DFT results

Mo1 N2 Ti1 (space group P63/mmc, no. 194), biaxial ε_∥ = +1%, (0001) plane
functional: revPBE
density of states N(E) averaged over approximately E_F ± 0.2 eV: 0.611 states/eV per atom

Al4 Co2 Mo1 W1 (space group Pmm2, no. 25), biaxial ε_∥ = -0.5%, (001) plane
functional: PBE
remark: not the ground state
density of states N(E) averaged over approximately E_F ± 0.2 eV: 0.784 states/eV per atom
degree of spin polarisation around E_F: 6.90 %
largest single-site spin moment (m_max): 0.954 Bohr magnetons
ΔE vs. the undeformed cell: 0.592 meV atom⁻¹
mean biaxial stress (tension positive): -1.389 GPa

Se4 Sn1 Zr1 (space group C2/m, no. 12), uniaxial [001] strain of +1%
functional: r²SCAN+D3(BJ)
remark: doubtful
density of states N(E) averaged over approximately E_F ± 0.2 eV: 0.161 states/eV per atom

B1 Cd3 N3 (space group P4/mmm, no. 123), with the lattice vectors of Mn3BN3
functional: PBE
density of states N(E) averaged over approximately E_F ± 0.2 eV: 0.100 states/eV per atom

C1 Pb1 Sc3 (space group Pm-3m, no. 221), biaxial ε_∥ = +0.75%, (001) plane
functional: PBE
density of states N(E) averaged over approximately E_F ± 0.2 eV: 0.534 states/eV per atom
ΔE vs. the undeformed cell: 1.484 meV atom⁻¹
mean biaxial stress (tension positive): 1.685 GPa

Ag3 Bi2 In3 (space group Pm, no. 6), at 1.5 GPa
functional: revTPSS
remark: doubtful: it relaxed to a cell whose proportions differ from the given one's by over 8%
density of states N(E) averaged over approximately E_F ± 0.2 eV: 0.372 states/eV per atom

Hf3 N5 Ti2 (space group I4/mmm, no. 139)
functional: LAK
density of states N(E) averaged over approximately E_F ± 0.2 eV: 0.389 states/eV per atom

Ru3 Ta1 W4 (space group Cmmm, no. 65), with the lattice vectors of TaW4Mo3
functional: PW91
density of states N(E) averaged over approximately E_F ± 0.2 eV: 1.284 states/eV per atom